Calculated properties

When the barium yttrium molybdenum oxide Ba4YMo3O12 in #71 is calculated with r2SCAN+U, the bulk modulus B_0 is 157 GPa.

We ran r2SCAN+U+rVV10 on the cesium lithium vanadium chloride Cs2LiVCl6 in #164 and found that its bulk modulus B_0 is 20 GPa.

We ran r²SCAN on the titanium niobium gallium carbide TiNbGaC in #186 and found that its bulk modulus B_0 is 173 GPa.

When Ca2Pt3Si5 in Ibam is calculated with r²SCAN, the bulk modulus B_0 is 132 GPa.

When the barium indium chromium fluoride BaInCrF6 in #156 is calculated with r2SCAN+U, the bulk modulus B_0 is 48 GPa.

When MgPd3Al3 intermetallic in #166 is calculated with r²SCAN, the bulk modulus B_0 is 127 GPa.

We ran r2SCAN+rVV10 on K-form Cl8N4P4 and found that its bulk modulus B_0 is 12 GPa.

When AsLa2O2SbZn2 in #99 is calculated with r²SCAN, the bulk modulus B_0 is 70 GPa.

When the calcium iridium germanide Ca3Ir4Ge4 in #217 is calculated with r²SCAN, the bulk modulus B_0 is 132 GPa.

We ran r²SCAN on Ca2PdAu3Ga4 intermetallic in #115 and found that its bulk modulus B_0 is 87 GPa.

When the scandium aluminum oxide Sc6Al2O in #225 is calculated with r²SCAN, the bulk modulus B_0 is 84 GPa.

When CGa2NV4 in #164 is calculated with r²SCAN, the bulk modulus B_0 is 192 GPa.